Simulation summary

## tetragonal Hf1 Sn1 Ta1 Ti1 [P4mm]
hybrid DFT (HSE06) results
remark: without LO-TO splitting
highest-frequency Γ mode without LO–TO splitting: 247 cm⁻¹

## Cu3ZnN [Pm-3m]
SevenNet-0 (machine-learned potential) results
formation energy per atom: 0.20 eV/atom

## trigonal Mg1 Se1 Te2 Zn2 [P3m1]
hybrid DFT (HSE06) results
computed Eg (direct): 1.703 eV
direction-averaged hole mass mh (harmonic mean): 0.298 m_e

## rhombohedral Cd1 S3 Te2 Zn4 [R3m]
DFT (PBEsol) results
conduction-band effective mass: 0.11 m_e

## tetragonal Ca1 Cu2 O4 Si1 [I-42m]
DFT (r2SCAN) results
crystal density: 4.628 g cm⁻³
avg. NN distance rNN: 1.836 Å
a: 5.048 Å
average O-site bond length (3 nearest neighbors): 1.912 Å

## monoclinic Co2 Ge1 Rh1 Y2 [C2/m]
hybrid DFT (HSE06) results
formation energy per atom: -0.39 eV/atom

## orthorhombic Nb11 Os1 [Immm], at 3 GPa
hybrid DFT (HSE06) results
computed VBM–CBM gap: 0.00 eV

## Zr2PtPd [Cmmm], on the lattice of Ti2PtPd
DFT (PBEsol) results
DOS near EF (about ±0.2 eV): 0.718 states/eV per atom
Fermi-surface average of vF: 6.062 10⁵ m/s
ħω_p (directional average): 7.527 eV
bulk resistivity × MFP, directional mean: 6.004 10⁻¹⁶ Ω m²

## hexagonal B1 Ru1 [P-6m2]
DFT (r2SCAN) results
frequency of the lowest Γ-point optical mode (negative values denote imaginary frequencies): 534.1 cm⁻¹

## rutile MgF2, started as rutile
DFT (r2SCAN) results
computed Eg (direct): 8.106 eV
lab value: optical gap = 11.8 eV (single crystal, approximate one-photon absorption edge)

## tetragonal In2 Lu3 Sc1 Zn2 [I4mm]
PET-OMAD-S (machine-learned potential) results
formation energy per atom: -0.43 eV/atom

## tetragonal Cl1 Li1 O4 [I-42m]
DD-PBE0 results
computed Eg (direct): 11.55 eV